According to LAK ΔSCF on r2SCAN geometries, indium gallium oxide (amorphous, 1 In per 5 Ga) (no defects, quench #6) (remark: such values missed their lab check; a learned potential made the glass) has a shift in the average binding-energy separation (O 1s minus In 3d) with respect to crystalline In2O3 of 0.21 eV and a change in mean [BE(O 1s) − BE(Ga 2p)] vs. crystalline β-Ga2O3 of -0.09 eV.
According to LAK ΔSCF on r2SCAN geometries, amorphous In-Ga-Zn oxide (In:Ga:Zn = 1:4:1) (defect-free, quenched sample 4) (remark: such values missed their lab check; a learned potential made the glass) has a shift in the average binding-energy separation (O 1s minus In 3d) with respect to crystalline In2O3 of 0.22 eV, a change in mean [BE(O 1s) − BE(Ga 2p)] vs. crystalline β-Ga2O3 of -0.21 eV and a shift in the average binding-energy separation (O 1s minus Zn 2p) with respect to crystalline ZnO of -0.25 eV.
At the HSE06 ΔSCF on r2SCAN geometries level, non-crystalline In–Ga–Zn oxide with [In]:[Ga]:[Zn] = 1:1:2 (no defects) (remark: such values missed their lab check; a learned potential made the glass) shows a maximum over 8 quenched samples of the change in the average O 1s minus In 3d binding-energy separation relative to crystalline In2O3 of 0.19 eV, a 1σ of Δ⟨EB(O 1s) − EB(In 3d)⟩ over 8 quenched samples of 0.05 eV, a sample-averaged shift (8 quenched samples) in the mean O 1s minus Zn 2p binding-energy difference, referenced to crystalline ZnO of -0.34 eV, a lowest shift among 8 quenched samples in the mean O 1s minus Zn 2p binding-energy difference, referenced to crystalline ZnO of -0.49 eV, a maximum over 8 quenched samples of the change in the average O 1s minus Zn 2p binding-energy separation relative to crystalline ZnO of -0.28 eV and a 1σ of Δ⟨EB(O 1s) − EB(Zn 2p)⟩ over 8 quenched samples of 0.07 eV.
According to r2SCAN ΔSCF, non-crystalline In–Ga–Zn oxide with [In]:[Ga]:[Zn] = 10:1:1 (no defects) (remark: such values missed their lab check; a learned potential made the glass) has a maximum over 7 quenched samples of the change in the average O 1s minus In 3d binding-energy separation relative to crystalline In2O3 of -0.01 eV, a 1σ of Δ⟨EB(O 1s) − EB(In 3d)⟩ over 7 quenched samples of 0.06 eV, a sample-averaged shift (7 quenched samples) in the mean O 1s minus Zn 2p binding-energy difference, referenced to crystalline ZnO of -0.55 eV, a lowest shift among 7 quenched samples in the mean O 1s minus Zn 2p binding-energy difference, referenced to crystalline ZnO of -0.68 eV, a maximum over 7 quenched samples of the change in the average O 1s minus Zn 2p binding-energy separation relative to crystalline ZnO of -0.34 eV and a 1σ of Δ⟨EB(O 1s) − EB(Zn 2p)⟩ over 7 quenched samples of 0.11 eV.
According to HSE06 ΔSCF on r2SCAN geometries, non-crystalline In–Ga–Zn oxide with [In]:[Ga]:[Zn] = 4:1:1 (no defects, quench #6) (remark: such values missed their lab check; a learned potential made the glass) has a shift in the average binding-energy separation (O 1s minus In 3d) with respect to crystalline In2O3 of 0.00 eV, a change in mean [BE(O 1s) − BE(Ga 2p)] vs. crystalline β-Ga2O3 of -0.46 eV and a shift in the average binding-energy separation (O 1s minus Zn 2p) with respect to crystalline ZnO of -0.44 eV.
At the HSE06 ΔSCF on r2SCAN geometries level, indium zinc oxide (amorphous, 2 In per 1 Zn) (no defects, quench #4) (remark: such values missed their lab check; a learned potential made the glass) shows a shift in the average binding-energy separation (O 1s minus In 3d) with respect to crystalline In2O3 of -0.18 eV and a shift in the average binding-energy separation (O 1s minus Zn 2p) with respect to crystalline ZnO of -0.49 eV.
According to HSE06 ΔSCF on r2SCAN geometries, non-crystalline In–Ga–Zn oxide with [In]:[Ga]:[Zn] = 5:1:3 (no defects, quench #6) (remark: such values missed their lab check; a learned potential made the glass) has a shift in the average binding-energy separation (O 1s minus In 3d) with respect to crystalline In2O3 of -0.06 eV, a change in mean [BE(O 1s) − BE(Ga 2p)] vs. crystalline β-Ga2O3 of -0.32 eV and a shift in the average binding-energy separation (O 1s minus Zn 2p) with respect to crystalline ZnO of -0.35 eV.
At the LAK ΔSCF on r2SCAN geometries level, non-crystalline In–Ga–Zn oxide with [In]:[Ga]:[Zn] = 1:3:6 (no defects, quench #5) (remark: such values missed their lab check; a learned potential made the glass) shows a shift in the average binding-energy separation (O 1s minus In 3d) with respect to crystalline In2O3 of 0.24 eV, a change in mean [BE(O 1s) − BE(Ga 2p)] vs. crystalline β-Ga2O3 of -0.27 eV and a shift in the average binding-energy separation (O 1s minus Zn 2p) with respect to crystalline ZnO of -0.27 eV.